{"formula": "monoclinic PbTiGeO5", "sg": "C2/c", "xc": "GGA-PBEsol", "calculated band gap [eV]": 1.87}